Computed values

[DFT-HSE06] Ti₂NbGe₆ in C222: calculated band-gap energy = 0.00 eV